Simulation summary

| compound | space group | system | method | remark | result |
|---|---|---|---|---|---|
| tetragonal Au2AgAlTe4 | I-42m | neutral Ag-site vacancy, 32-atom cell, μ_i = μ_i(pure element) | DFT-r2SCAN | - | energy of formation 0.73 eV |
| KSbO3-type KBiO3 | - | neutral O-site vacancy (2-fold site), 60-atom cell, μ_i = μ_i(pure element) | optB88-vdW | - | energy of formation 1.34 eV |
| tetragonal WCo8 | I4/mmm | - | DFT-r2SCAN | - | magnetic moment 1.39 μB per atom |
| NaCl-type GaTe | - | Pb at the Ga position, 1/27 substitution | r2SCAN-L | doubtful: it includes the strain energy of another functional's geometry | substitutional energy 0.00 eV |
| Pt4SSe4Te3 | Cm | neutral Pt vacancy (next to 5 Se and 1 Te), 24-atom cell | BEEF-vdW | - | mean density of states in a window of roughly ±0.4 eV centred on E_F 0.362 states/eV per atom |
| trigonal Sr3Al3Si2NbO14 | P321 | - | DFT-HSE06 | - | theoretical band gap E_g 5.66 eV |
| L21 Co2MnGa | - | As at the Mn position, 25% As doping | DFT-r2SCAN | - | mean density of states in a window of roughly ±0.4 eV centred on E_F 0.605 states/eV per atom; spin polarisation in the vicinity of the Fermi level -0.57 %; total magnetization of the cell 16.99 μ_B; largest single-site spin moment (m_max) 3.397 μ_B |
| IrRhNi2 | I-4m2 | (100) surface, 3.6 Å film | DFT (LDA) | doubtful: it includes the strain energy of another functional's geometry | surface energy per unit area 3.22 J/m^2 |
| Y5HfP6 | C2/m | (010) surface, 17.6 Å film | DFT-HSE06 | - | work function 3.11 eV |
| hexagonal Co5Ge3(10-11) surface | P63/mcm | 7.4 Å thick film | DFT-r2SCAN | - | magnetic moment 0.83 μB per atom |
| Ti2GaC | R-3m | - | MS1 | - | mean density of states in a window of roughly ±0.2 eV centred on E_F 0.311 states/eV per atom; average band velocity magnitude at E_F 4.744 10⁵ m/s |
| cubic RhCu7 | Fm-3m | neutral H at an interstitial site, supercell size: 32 atoms | DFT-r2SCAN | - | mean density of states in a window of roughly ±0.4 eV centred on E_F 0.403 states/eV per atom |
| monoclinic CsSnFBr2(010) surface | P21/m | 6.6 Å thick film | optB88-vdW | doubtful: the cells may differ in a second way, such as a distortion that only some of them made, so their differences needn't come from the stated change | E_vac − E_CBM 2.34 eV |
| BaMg2Ge2 | I4/mmm | Pb substituting for Mg, 1 in 10 | optB88-vdW | - | mean density of states in a window of roughly ±0.4 eV centred on E_F 0.406 states/eV per atom |
| monoclinic Mg2Pd3As2 | C2/m | - | DFT (LDA) | - | mean density of states in a window of roughly ±0.2 eV centred on E_F 0.382 states/eV per atom |
| tetragonal MoFe2Pt3(110) surface | P4/mmm | 7.6 Å thick film | SevenNet-l3i5 (machine-learned potential) | - | surface energy per unit area 2.25 J/m^2 |
| orthorhombic KAu2AsSe4 | I222 | - | DFT-r2SCAN | doubtful: two programs disagree under PBEsol | volume 29.4 A^3/atom |
| wolframite-type NiMoO4 | - | Be at the Ni position, 1/4 substitution | PBEsol+DMFT | not the ground state | largest local d moment surviving at long times in the paramagnet 1.827 μ_B; maximum instantaneous local moment of a d shell 1.882 μ_B |
| Sr4Sn3Si | Pmm2 | - | DFT-r2SCAN | - | volume 33.2 A^3/atom |
| Fe16Pt15Sb | I4/mmm | - | DFT-r2SCAN | - | mean density of states in a window of roughly ±0.4 eV centred on E_F 0.565 states/eV per atom; spin polarisation in the vicinity of the Fermi level -54.60 %; largest single-site spin moment (m_max) 3.244 μ_B |
| orthorhombic SrSO2 | Aea2 | - | LAK | doubtful | CBM effective mass 5.47 m_0 |
| tetragonal Ir3RhIn4 | I4/mmm | neutral Ir-site vacancy (14-fold site), 32-atom cell, μ_i = μ_i(pure element) | DFT-HSE06 | doubtful: it includes the strain energy of another functional's geometry | energy of formation 0.03 eV |
| trigonal Li2BaMnV2O8 | P-3 | neutral O-site vacancy (4-fold site), 42-atom cell, μ_i = μ_i(pure element) | DFT-r2SCAN | - | energy of formation 5.63 eV |
| Y10Ga3Bi3 | P-62m | neutral Ar interstitial, 32-atom cell | r2SCAN+SOC | - | mean density of states in a window of roughly ±0.4 eV centred on E_F 0.652 states/eV per atom |
| monoclinic RhAuGa3 | C2/m | - | DFT-PBEsol | - | heat of formation -0.34 eV/atom |
| ilmenite ZnSnO3 | - | Cd at the Sn position, 7.14% Cd doping | GW (G0W0@r2SCAN) | - | theoretical HOMO-LUMO energy gap ΔE_HL 1.663 eV |
| tetragonal Pt5Cu4(110) surface | I4/mmm | 11.4 Å thick film | DFT-PBEsol | - | work function 5.51 eV |
| orthorhombic Fe3Al2(010) surface | Fdd2 | 9.2 Å thick film | DFT-r2SCAN | - | mean density of states in a window of roughly ±0.2 eV centred on E_F 0.575 states/eV per atom; spin polarisation in the vicinity of the Fermi level -40.21 %; largest single-site spin moment (m_max) 2.695 μ_B |
| monoclinic Pd2Cu3 | C2/m | neutral Cu-site vacancy (site 1 of 2), 30-atom cell, Cu-rich growth conditions | DFT-PBEsol | - | energy of formation 1.37 eV |
| orthorhombic AuAg4In7 | Amm2 | neutral interstitial Au, supercell size: 24 atoms | DFT-HSE06 | - | mean density of states in a window of roughly ±0.4 eV centred on E_F 0.308 states/eV per atom |
| Ta3In | - | thin film exposing the (110) face, ca. 7 Å thick, outermost indium exchanged for magnesium | DFT-PBEsol | - | mean nearest-neighbour distance 2.775 Å; thickness between the outermost atoms 5.449 Å; nearest-neighbour distance from a substitution site to the rest of the slab 3.037 Å |
| rhombohedral HfNb3WC5 | R3m | Ti at the Hf position, 1/4 substitution | rev-vdW-DF2 | doubtful: the cells may differ in a second way, such as a distortion that only some of them made, so their differences needn't come from the stated change | mean density of states in a window of roughly ±0.4 eV centred on E_F 0.338 states/eV per atom |